DFT results

| crystal | space group | method | colour CIELAB (L*) | colour CIELAB (a*) | colour CIELAB (b*) | colour CIELAB (C*) |
|---|---|---|---|---|---|---|
| A15 V3Pt | Pm-3n | r²SCAN | 86 | 0.00 | 4 | 4 |